First-principles data

Calculations on a neutral W-site vacancy (site 2 of 3) in monoclinic Ta2NbW3C6 (space group Cm) (periodic cell with 24 atoms) with DFT (r2SCAN) yield a mean outward shift of the defect site's first shell of neighbours of 0.157 Å and a largest shift of a host atom of 0.190 Å.